Calculated properties

ordered Ga$_{0.625}$Al$_{0.375}$Se$_{0.875}$S$_{0.125}$ (space group P3m1), at 2 GPa / rev-vdW-DF2 (remark: doubtful) / mean electron effective mass: 0.50 electron masses
AlIn$_3$NAs$_3$ (space group P3m1), +2.4% biaxial strain in the (0001) plane / r2SCAN / volume: 24.4 Å³ per atom
Ca$_3$GeO$_5$ (space group P$\bar{4}$3m) / AK13 (remark: doubtful) / hole mass (harmonic mean over directions): 2.166 m_e
HfIn$_5$N$_6$ (space group C2/m) / PET-OMat-S (machine-learned potential) / shear modulus (Hill average): 67.95 GPa / Young's modulus (Hill average): 177.1 GPa / Poisson's ratio (Hill average): 0.303 / longitudinal speed of sound in a polycrystal: 5.239 km/s / transverse speed of sound in a polycrystal: 2.787 km/s / elastic Debye temperature: 392.0 K
Mo$_3$Cr$_4$ (space group C2/m), +0.75% biaxial strain in the (001) plane / PBEsol / volume: 13.2 Å³ per atom
antiperovskite InSc$_3$N (space group Pm$\bar{3}$m), +1% uniaxial strain along [001] / AM05 / density of states within about 0.2 eV of the Fermi level: 0.491 states/eV per atom
TaCrSr$_2$O$_6$ (space group P4/mcc) / r2SCANh (remark: not the ground state) / onset of strong absorption (10 per μm): 4.413 eV / reflectance at 589 nm: 13.52 % / refractive index at 589 nm: 2.163 / extinction coefficient at 589 nm: 0.000 / refractive index at 193 nm: 2.667 / extinction coefficient at 193 nm: 0.689
ordered Mg$_{0.5}$Cd$_{0.25}$Zn$_{0.25}$Se (space group Cm) / PET-MAD-S 1.6 (machine-learned potential) / volume: 25.9 Å³ per atom
AlGeS$_3$ (space group P$\bar{3}$1m), on the lattice of InGeS3 / r2SCAN+D3(BJ) (remark: doubtful: a control may not isolate what it is meant to, or may not be quite as described) / elastic constant C44: 5.37 GPa
OsS$_2$I$_{12}$ (space group C2/m) / HISS / net magnetic moment: 0.13 μB per atom
NiSn$_2$F$_6$ (space group P$\bar{3}$), no spin / BEEF-vdW / calculated band gap: 0.00 eV
Li2CuSbS4 (space group Pc), +2% biaxial strain in the (001) plane, other dimensions held / Hartree-Fock / median energy of the optical transitions: 14.12 eV
ordered ZnSi$_{0.75}$Ge$_{0.25}$O$_3$ (space group P$\bar{1}$) / HSE06 / calculated band gap: 5.30 eV
HfZrVTe6 (space group Cm), spins ferromagnetic / HSE06+D3(BJ) / net magnetic moment: 0.19 μB per atom
AlGa$_4$InN$_6$ (space group P3) / HSE06 / calculated band gap: 3.02 eV
NiCo$_6$Fe$_2$Y$_3$ (space group R$\bar{3}$m) / r2SCAN / formation energy: -0.15 eV per atom
Cr$_2$C (space group Pnnm) / PBEsol+DMFT / largest lasting moment of a d shell in the paramagnet: 0.240 μB / largest instantaneous moment of a d shell: 1.931 μB / mass enhancement of the quasiparticles: 1.294
CdCrF6 (space group R-3) / LDA / largest spin moment on one atom: 1.798 μB
orthorhombic UFeS3 (space group #63), uniaxial ε_[001] = +2.4%, ε⊥ = 0 / PBEsol / density of states within about 0.2 eV of the Fermi level: 1.431 states/eV per atom / spin polarisation near the Fermi level: 88.21 % / largest spin moment on one atom: 1.689 μB / energy relative to the unstrained cell: 6.605 meV/atom / uniaxial stress, positive in tension: 5.148 GPa
LaC2 (space group C2/m) / PBEsol / formation energy: -0.22 eV per atom [lab value: LaC2 (I4/mmm): formation enthalpy -17 kcal/mol, or -0.246 eV/atom (298 K)]
Al2Se3 (space group Pna21), at 3 GPa / GW (G0W0@r2SCAN) / calculated band gap: 1.90 eV [lab value: Al2Se3 (defect wurtzite, P63mc) at ambient pressure: band gap 3.1 eV (300 K)]
Ga$_2$CuIr$_2$FeTi$_2$ (space group P$\bar{4}$m2), -1% biaxial strain in the (001) plane / r2SCAN / net magnetic moment: 0.18 μB per atom
SnZrVS6 (space group P3m1) / PET-OMat-S+D3(BJ) (machine-learned potential) / lowest optical phonon at the zone centre (negative if imaginary): 27.73 cm⁻¹
AgNb$_8$ (space group I4/mmm) / r2SCAN / density of states within about 0.2 eV of the Fermi level: 0.948 states/eV per atom / shear modulus (Hill average): 37.64 GPa / Young's modulus (Hill average): 105.2 GPa / elastic constant C11: 211.4 GPa / elastic constant C12: 167.1 GPa / elastic constant C13: 131.8 GPa
Sn$_2$Pd$_2$Sr (space group P4/nmm) / HSE06 / formation energy: -0.83 eV per atom
LiH$_4$PCO$_3$ (space group P2$_1$/c), -1.2% uniaxial strain along [010] / r2SCAN+D3(BJ) / longest distance from H to its first shell of neighbours: 1.090 Å / mean transverse strain: 0.379 %
VPt$_2$S$_6$ (space group C2/m), on the lattice of Pt2TaS6 / HSE06 / net magnetic moment: 0.11 μB per atom
TaSrH$_7$ (space group P2$_1$/m) / r2SCAN / volume: 9.9 Å³ per atom
ordered YTe$_{0.5}$S$_{0.5}$ (space group R$\bar{3}$m) / r2SCAN / bulk modulus: 78 GPa
Al$_3$Se$_2$S (space group C2/m), C2/m order / HSE06 / calculated band gap: 0.00 eV
PtPdY$_3$La$_2$ (space group P$\bar{1}$), +1.5% biaxial strain in the (001) plane, other dimensions held / r2SCAN / density of states within about 0.4 eV of the Fermi level: 1.170 states/eV per atom / energy relative to the unstrained cell: 4.433 meV/atom / mean in-plane stress, positive in tension: 1.583 GPa
Al$_5$Ir$_2$Ta (space group I4/mmm) / HSE06 / calculated band gap: 0.00 eV